Calculated properties

A strontium dopant on a gallium site (SrGa) in hexagonal gallium nitride (lowest-energy structure taken separately for each charge) was studied in DFT-r2SCAN (remark: not checked against measurements), where its relaxation volume of the defect with charge +1, electron chemical potential at the VBM equals 15.9 Å^3, its relaxation volume for q = +1, E_F at the CBM equals 21.6 Å^3, its gradient of formation energy against tensile biaxial strain, (001) plane, charge +1, p-type limit (E_F at VBM) equals -348 meV/%, its dE_f/dε for uniaxial stress ∥ [100] (ε > 0 in tension, q = +1, E_F = E_VBM, min. over orientations) equals -118 meV/% and its max. dE_f/dε over orientations (uniaxial stress ∥ [100], tensile ε > 0, q = +1, E_F = E_VBM) equals -118 meV/%.
The nitrogen–germanium complex (NSi–GeSi) in silicon-I (lowest-energy structure taken separately for each charge) was studied in DFT-r2SCAN, where its relaxation volume of the defect with charge -1, electron chemical potential at the VBM equals -19.7 Å^3, its relaxation volume for q = -1, E_F at the CBM equals -16.9 Å^3, its gradient of formation energy against tensile biaxial strain, (001) plane, charge -1, p-type limit (E_F at VBM) equals 151 meV/%, its dE_f/dε for uniaxial stress ∥ [110] (ε > 0 in tension, q = -1, E_F = E_VBM, min. over orientations) equals -3 meV/% and its max. dE_f/dε over orientations (uniaxial stress ∥ [110], tensile ε > 0, q = -1, E_F = E_VBM) equals 144 meV/%.